r2SCAN gives bismuth oxyselenide (Bi₂O₂Se) (space group I4/mmm) (remark: without LO-TO splitting) a highest-frequency Γ mode without LO–TO splitting of 435 1/cm.

HISS predicts that YVOSe₂ (space group C2/m) (at 10 GPa) (remark: doubtful) has a calculated band gap E_g of 0.42 eV.

PBEsol+DMFT predicts that TiZn2Si (space group C2/m) has a calculated band gap E_g of 0.00 eV.

HSE06 predicts that Ag2SbAlS4 (space group I-4) has a calculated E_g^dir of 2.067 eV, a harmonic average of the effective mass of holes over crystal directions of 0.766 mₑ, an elastic modulus C11 of 62.46 GPa, an elastic modulus C12 of 49.48 GPa, an elastic modulus C13 of 49.73 GPa and an elastic modulus C33 of 68.72 GPa.

r2SCAN predicts that LaGeNO₂ (space group Imma) has a formation enthalpy of -2.06 eV/atom.

PBEsol+DMFT gives titanium monosulfide (TiS) (space group P6₃/mmc) (-3.6% uniaxial strain along [1-100]) a max. long-lived d moment (PM state) of 0.154 μ_B, a largest unscreened (instantaneous) d-shell local moment of 1.613 μ_B and a quasiparticle mass enhancement of 1.243.

PET-MAD-S 1.6 (machine-learned potential) predicts that D023 Pd₃In (-1% biaxial strain in the (100) plane) has a wavenumber of the lowest-lying optical phonon at the Brillouin zone centre (negative if imaginary) of 92.74 1/cm.

r2SCAN predicts that YLiS₂ (space group P2/m) has a calculated band gap E_g of 2.67 eV.

HSE06 predicts that Al₂SiGeP₂ (space group Cm) has a calculated band gap E_g of 1.42 eV.

r2SCAN gives Li₂InBS₄ (space group I4̄) a CBM effective mass of 0.44 mₑ.

LDA predicts that RbLi₂SeCl (space group I4mm) has a harmonic average of the effective mass of holes over crystal directions of 1.369 mₑ.

r²SCAN+rVV10 predicts that Bi₂Sb₂STe₅ (space group R3m) has a harmonic average of the effective mass of holes over crystal directions of 0.301 mₑ.

r2SCAN gives Na₂YSbO₄ (space group P2/m) (remark: without LO-TO splitting) a highest-frequency Γ mode without LO–TO splitting of 485 1/cm.

r²SCAN+D3(BJ) gives CdLa2VO6 (space group R-3) a net magnetization of 0.10 μ_B/atom.

HSE06 gives VRu₂Zn (space group P4/mmm) (at 12 GPa) (remark: without LO-TO splitting) a highest-frequency Γ mode without LO–TO splitting of 317 1/cm.

evGW0@PBEsol predicts that AgHS (space group Aem2) (-0.75% biaxial strain in the (100) plane) has a calculated band gap E_g of 3.25 eV.